Calculated properties

rev-vdW-DF2 run on gamma-H4IN finished: volume per atom = 13.6 Å^3/atom
PBEsol run on AgH2Pd2 [I4/mmm] finished: heat of formation = -0.15 eV/atom
r2SCAN run on CaIr2Si2 [I4/mmm] finished: density = 9.58 g/cm^3, E_hull (compound itself excluded from the hull) = -115 meV per atom, cohesion energy = 6.16 eV/atom, DOS at E_F = 0.25 per eV per atom
r2SCAN run on SrCuTaS4 [I222] finished: net magnetic moment μ = 0.00 μB/atom
r2SCAN with independent particles and HSE06's gap run on In2O7W2 [P-1] finished: IPA optical dielectric constant = 5.99, variation of the optical absorption onset with polarisation = 0.14 eV, photovoltaic efficiency limit for an absorber thickness of 500 nm = 25.2 %, optical absorption coefficient α at 589 nm = 17.23 per μm
r2SCAN+rVV10 run on Rb2HfS3 [Cmcm] finished: net magnetic moment μ = 0.00 μB/atom
r2SCAN run on C3GaTi4 [R-3m] finished: heat of formation = -0.93 eV/atom
HSE06 run on anti-Ruddlesden-Popper Sr4Sb2O [I4/mmm] finished: theoretical lowest direct bandgap = 1.69 eV
r2SCAN+rVV10 run on AgCdI6Sc [P1] finished: conduction-band density of states effective mass = 3.81 m_e, electron effective mass in the lightest direction = 1.22 m_e, electron effective mass in the heaviest direction = 6.24 m_e, vertical energy gap from the conduction band edge to the next band up = 0.34 eV, hole DOS mass = 2.49 m_e, hole effective mass in the lightest direction = 0.76 m_e
r2SCAN+rVV10 run on tetradymite-type Sb2Te2Se [R-3m] finished: conduction-band density of states effective mass = 0.104 m_e, electron effective mass in the lightest direction = 0.116 m_e, electron effective mass in the heaviest direction = 0.132 m_e, vertical energy gap from the conduction band edge to the next band up = 0.45 eV, hole DOS mass = 0.11 m_e, hole effective mass in the lightest direction = 0.12 m_e
isotropic Eliashberg theory in PBEsol run on As2LiPd2Y [P6_3/mmc] finished: superconducting transition temperature from isotropic Eliashberg theory = 2.0 K
r2SCAN run on Ag7Mg [P-6m2] finished: heat of formation = -0.06 eV/atom